Calculated properties

- lanthanum telluride La$_{3}$Te$_{4}$ (space group #220), neutral interstitial Ar, 28-atom cell: HSE D(E) averaged from about 0.4 eV below to about 0.4 eV above E$_{F}$ 0.504 states/eV per atom
- Y4PtAu3 (space group Pmm2), Cu substituting for Au (site 1 of 3), 1 in 12: r²SCAN D(E) averaged from about 0.4 eV below to about 0.4 eV above E$_{F}$ 0.648 states/eV per atom
- CGe$_{8}$Si (space group #44): GGA-PBEsol D(E) averaged from about 0.4 eV below to about 0.4 eV above E$_{F}$ 0.111 states/eV per atom
- TaS2 (space group R-3m), Pb substituting for Ta, 1 in 8: DFT-LDA D(E) averaged from about 0.4 eV below to about 0.4 eV above E$_{F}$ 0.448 states/eV per atom
- CaC2-type C$_{2}$Y, Lu on the Y site, 1 in 8: r²SCAN+SOC D(E) averaged from about 0.4 eV below to about 0.4 eV above E$_{F}$ 0.247 states/eV per atom
- SrIrZnO5 (space group C2/c): r²SCAN D(E) averaged from about 0.4 eV below to about 0.4 eV above E$_{F}$ 0.216 states/eV per atom, electron spin polarization in an energy window around E$_{F}$ 30.76 %, highest spin moment of any atom 1.273 Bohr magnetons
- palladium silver thallium chloride PdAgTl$_{2}$Cl$_{6}$ (space group #225), Pb on the Tl site, 1 in 8: optB88-vdW D(E) averaged from about 0.4 eV below to about 0.4 eV above E$_{F}$ 0.258 states/eV per atom
- strontium magnesium tin germanide Sr$_{2}$Mg$_{4}$SnGe$_{3}$ (space group #21), Ca on the Sr site, 1 in 6: HISS (remark: doubtful) D(E) averaged from about 0.4 eV below to about 0.4 eV above E$_{F}$ 0.136 states/eV per atom
- Ni2Pt2AlSi7 (space group Fmm2): DFT-LDA D(E) averaged from about 0.4 eV below to about 0.4 eV above E$_{F}$ 0.221 states/eV per atom
- Pd2In3 (space group P-3m1), Pb substituting for In (6-fold site), 5.56% Pb: WC D(E) averaged from about 0.4 eV below to about 0.4 eV above E$_{F}$ 0.302 states/eV per atom
- InTe (space group Fm-3m), Sb substituting for In, 6.25% Sb: HSE12s (remark: doubtful: the k-mesh, or the interpolation on it, may be too coarse) D(E) averaged from about 0.4 eV below to about 0.4 eV above E$_{F}$ 0.403 states/eV per atom
- PdPtSn (space group P-62m): r²SCAN+SOC (remark: doubtful) D(E) averaged from about 0.4 eV below to about 0.4 eV above E$_{F}$ 0.273 states/eV per atom
- Ba2AuSn3 (space group Fmmm): HSE D(E) averaged from about 0.4 eV below to about 0.4 eV above E$_{F}$ 0.272 states/eV per atom
- Pt3TaTeSe7, sheet: r²SCAN D(E) averaged from about 0.4 eV below to about 0.4 eV above E$_{F}$ 0.402 states/eV per atom
- Y5Ni2As (space group Fmmm): optPBE-vdW D(E) averaged from about 0.4 eV below to about 0.4 eV above E$_{F}$ 0.930 states/eV per atom
- SbSe$_{3}$Te$_{4}$Y$_{8}$ (space group #166): r²SCAN D(E) averaged from about 0.4 eV below to about 0.4 eV above E$_{F}$ 0.435 states/eV per atom
- Ni2PdIrSi2 (space group P4mm, #99), neutral Pd(Ir) center, calculated in a cell of 24 atoms: GGA-PBEsol D(E) averaged from about 0.4 eV below to about 0.4 eV above E$_{F}$ 0.318 states/eV per atom
- Hf5Co2Au (space group I4/mcm), Cu substituting for Au, 1 in 4: AM05 D(E) averaged from about 0.4 eV below to about 0.4 eV above E$_{F}$ 1.002 states/eV per atom
- zirconium cobalt silicide ZrCo$_{3}$Si$_{2}$ (space group #12), neutral interstitial H, 36-atom cell: r²SCAN+rVV10 D(E) averaged from about 0.4 eV below to about 0.4 eV above E$_{F}$ 0.589 states/eV per atom
- Ru-Co-Cu-Al compound RuCo$_{2}$CuAl$_{4}$ (space group #166), neutral Al monovacancy (next to 4 Co, 3 Cu and 1 Ru), 32-atom cell: GGA-PBEsol D(E) averaged from about 0.4 eV below to about 0.4 eV above E$_{F}$ 0.534 states/eV per atom
- zirconium vanadium sulfide ZrVS$_{4}$ (space group #7): r²SCAN D(E) averaged from about 0.4 eV below to about 0.4 eV above E$_{F}$ 0.218 states/eV per atom, electron spin polarization in an energy window around E$_{F}$ 80.70 %, highest spin moment of any atom 1.314 Bohr magnetons
- ordered Hf$_{0.75}$Ti$_{0.25}$Al$_{2}$ (space group #160), Zr on the Ti site, 1 in 4: r²SCAN+D3(BJ)+SOC D(E) averaged from about 0.4 eV below to about 0.4 eV above E$_{F}$ 0.348 states/eV per atom
- barium magnesium lanthanum selenide Ba$_{3}$MgLa$_{3}$Se$_{8}$ (space group #166), neutral Se monovacancy (5-fold site), 30-atom cell: r²SCAN+SOC D(E) averaged from about 0.4 eV below to about 0.4 eV above E$_{F}$ 0.391 states/eV per atom
- Ba6PdAg5 (space group Cmmm): HISS D(E) averaged from about 0.4 eV below to about 0.4 eV above E$_{F}$ 0.702 states/eV per atom